First-principles data

crystal, symmetry, case, theory, remark, result
Y₄RuPt₃, P4/mmm, "(110) facet, t_film = 12.1 Å", r2SCAN+SOC, -, vacuum work function 3.43 eV
CuZn₈, I4/mmm, -, rMS-RPBEl, -, theoretical band gap 0.00 eV
Au₂Sb, P6₃/mmc, "(112̄0) facet, t_film = 8.3 Å", r2SCAN meta-GGA, doubtful, DOS near E_F (about ±0.2 eV) 0.472 states/eV per atom
Cu₄Al₇NiO₁₆, Cmm2, small pair separation, PBEsol+DMFT, -, maximum dynamically screened moment of a d shell in the paramagnetic state 0.951 Bohr magnetons; largest unscreened (instantaneous) d-shell local moment 1.355 Bohr magnetons
Pb3TeSeBr2, P-1, -, r2SCAN meta-GGA, -, mean bond length at the Se site for 5-fold coordination 3.057 angstrom
FeCo₂PtNi₄, Pmmm, -, AM05, -, DOS near E_F (about ±0.4 eV) 1.150 states/eV per atom; spin polarization near E_F -56.29 %; maximum local spin moment 2.676 Bohr magnetons
Ca₂RhF₈, C2/m, "(001) facet, t_film = 12.7 Å", HSE12s, doubtful: this k-mesh is coarse for a metal, EA 5.92 eV
La₂PdO₂, I4/mmm, -, MACE-MPA-0 (machine-learned potential), -, isotropic shear modulus μ (Hill approximation) 33.84 GPa; modulus of elasticity (Hill average) 88.08 GPa; elastic constant C11 138.1 GPa; elastic constant C12 46.61 GPa; elastic constant C13 46.98 GPa; elastic constant C33 111.1 GPa
SnZn2HgS4, P-42m, -, HSE06 hybrid DFT, -, theoretical band gap 0.62 eV
Ca₆AuZn₅, C2/m, "zinc-site magnesium (next to 8 Ca), on 1 of 15 sublattice sites", HSE12s, -, DOS near E_F (about ±0.4 eV) 0.567 states/eV per atom
BaAgSb, I4₁md, "(100) facet, t_film = 4.7 Å", r2SCAN meta-GGA, -, EA 1.52 eV
Ti₂MnFe, Fm3̄m, -, rev-vdW-DF2+SOC, -, DOS near E_F (about ±0.2 eV) 0.758 states/eV per atom; maximum local spin moment 0.433 Bohr magnetons; largest absolute orbital contribution to an atom's magnetic moment 0.016 Bohr magnetons
Y₂Cu₃GaGe₄, P4̄m2, -, rev-vdW-DF2, -, DOS near E_F (about ±0.4 eV) 0.235 states/eV per atom
PdSnS, Pca2₁, -, SCAN+rVV10, -, enthalpy of formation -0.62 eV per atom
Y₃PtZn₂, P3̄m1, "(112̄0) facet, t_film = 9.8 Å", DFT (PBEsol), -, DOS near E_F (about ±0.2 eV) 0.695 states/eV per atom
Be₁₇Ta₂, R3̄m, "neutral beryllium vacancy (12-fold site), 38-atom supercell, Ta-rich conditions", rev-vdW-DF2, doubtful: it includes the strain energy of another functional's geometry, E_form 1.47 eV